First-principles data

Formula & System & Theory & Remark & Result \\
\hline
rs-Al$_{0.75}$Sc$_{0.25}$N with 8.33 cation% Ga & stress-free, one quasi-random Al32Sc12Ga4N48 cell & r2SCAN+rVV10 & - & effective coordination number of N 5.8; mean bond distance of N to its bonded neighbours 2.082 Å \\
clean ruthenium (0001) surface & tricarbonyl(trimethylenemethane)ruthenium adsorbed on a full inhibitor layer of trimethylamine (bound by NMe3 → C3H8N* + ½ H2; 3.2 per nm²), 1.57 nm² cell & r2SCAN+rVV10 & it binds more strongly between the inhibitors & shortest H···H distance between the molecule and an inhibitor 2.24 Å; z(Ru, precursor) − z(top heavy atom, undisturbed layer) 2.9 Å; total Bader charge of the adsorbed molecule -0.04 e \\
clean (101) face of TiO$_2$ in the anatase structure & surface O atom (bonded to Ti, and to Mo of the adsorbate; 1.1 Å above the adsorbate-free surface's top heavy atom) beside the adsorbed product of the step MoO2Cl* → MoO2* + Cl* (earlier: MoO2Cl2 dissociates at its bond to Cl), coverage 0.86 per nm² & r2SCAN ΔSCF on r2SCAN+rVV10 geometries & its lab check passed, but had no case like this; the product may have lower forms & O 1s core-level binding energy (CLBE, from the surface's pre-adsorption vacuum level, aligned to one measured peak) 535.85 eV; O 1s binding energy shift relative to the substrate peak 0.27 eV; O 1s XPS shift due to initial-state effects, measured from the substrate's own peak 0.08 eV; relaxation contribution to the O 1s chemical shift with respect to the substrate peak 0.19 eV \\
OSG (SiCOH) with one methyl group per Si atom (modeled as Si$_{22}$C$_{22}$O$_{33}$H$_{66}$) & one triplet O2 molecule & rev-vdW-DF2 on r2SCAN+rVV10 geometries & not checked against measurements; the glass is a bond-switching model; the search can miss sites where the gas takes an electron or reacts & ΔE$_{sol}$ (free gas → lowest-energy site, negative if exothermic, median over 5 cells) -0.19 eV \\